In experiments on InSmS3 (orthorhombic, Pbam), the density is 5.04 g/cm³ (X-ray density).
Q: What does r2SCAN+rVV10 give for rhombohedral InSmS3 (space group R3c, No. 161)?
A: The density is 4.94 g/cc and the E_hull (compound itself excluded from the hull) is 98 meV per atom.

In the lab, GeI4 (Pa-3) shows a cohesive energy of 1.92 eV per atom (heats of formation). In the lab, GeI4 (cubic, Pa-3) shows a density of 4.322 g/cm³ (299 K, specific gravity 26/26 °C).
Task: estimate the r2SCAN+rVV10 result for monoclinic GeI4 (germanium(IV) iodide) (space group P2_1/c, No. 14).
Answer: density 4.55 g/cc, E_hull (compound itself excluded from the hull) -53 meV per atom and cohesive energy 2.27 eV/atom

Q: What does r2SCAN give for orthorhombic Zn2Pd3Sc (space group Cmmm, No. 65)?
A: The density is 9.09 g/cc, the E_hull (compound itself excluded from the hull) is 14 meV per atom, the cohesive energy is 3.93 eV/atom and the D(E_F) is 0.26 per eV per atom.

Q: What does r2SCAN give for orthorhombic Pb5Ni6Sc3 (space group Immm, No. 71)?
A: The density is 10.01 g/cc, the E_hull (compound itself excluded from the hull) is 150 meV per atom, the cohesive energy is 4.03 eV/atom and the D(E_F) is 0.81 per eV per atom.

Task: estimate the r2SCAN result for trigonal OsMg2Sc3 (space group P-3m1, No. 164).
Answer: density 5.23 g/cc, cohesive energy 4.11 eV/atom and D(E_F) 0.557 per eV per atom

Task: estimate the r2SCAN result for Zn2InAsTe2 (space group P3m1).
Answer: density 5.57 g/cc, E_hull (compound itself excluded from the hull) 9 meV per atom and cohesive energy 2.62 eV/atom

Q: What does r2SCAN+rVV10 give for Sr2La2O5 (space group Cmcm)?
A: The density is 5.69 g/cc, the E_hull (compound itself excluded from the hull) is 64 meV per atom and the cohesive energy is 6.32 eV/atom.

Task: estimate the r2SCAN+rVV10 result for orthorhombic BaKPS4 (space group Pnma, No. 62).
Answer: density 2.91 g/cc, E_hull (compound itself excluded from the hull) -5 meV per atom and cohesive energy 4.12 eV/atom

Task: estimate the r2SCAN+rVV10 result for tetragonal AlCdAgTe3 (space group I-42d, No. 122).
Answer: density 5.51 g/cc, E_hull (compound itself excluded from the hull) 6 meV per atom and cohesive energy 3.06 eV/atom

In experiments on Cu6Hg3Sb4S12 (R3), the density is 5.88 g/cm³ (gruzdevite, calculated from X-ray cell).
Task: estimate the r2SCAN result for Cu6Hg3Sb4S12 (space group R3).
Answer: density 5.66 g/cc, E_hull (compound itself excluded from the hull) 16 meV per atom and cohesive energy 3.11 eV/atom

Task: estimate the r2SCAN+U result for orthorhombic RhFeZnO4 (space group Imma, No. 74).
Answer: density 6.29 g/cc and E_hull (compound itself excluded from the hull) -3 meV per atom

Q: What does r2SCAN give for Zr4NbC4 (space group I4/m)?
A: The density is 6.62 g/cc, the E_hull (compound itself excluded from the hull) is 64 meV per atom, the cohesive energy is 7.48 eV/atom and the D(E_F) is 0.48 per eV per atom.

Q: What does r2SCAN+U give for cubic Ga4Mn3LaO12 (space group Im-3, No. 204)?
A: The density is 6.31 g/cc and the E_hull (compound itself excluded from the hull) is 16 meV per atom.

Q: What does r2SCAN give for tetragonal GaCu3Se4 (space group I-42m, No. 121)?
A: The density is 5.70 g/cc, the E_hull (compound itself excluded from the hull) is -1 meV per atom, the cohesive energy is 3.48 eV/atom and the D(E_F) is 0.71 per eV per atom.

Task: estimate the r2SCAN result for cubic GaCa3O (space group Pm-3m, No. 221).
Answer: density 3.15 g/cc, cohesive energy 3.90 eV/atom and D(E_F) 0.311 per eV per atom

Task: estimate the r2SCANh result for monoclinic Zr4Sc3N8 (space group C2/m, No. 12).
Answer: density 5.48 g/cc and E_hull (compound itself excluded from the hull) 95 meV per atom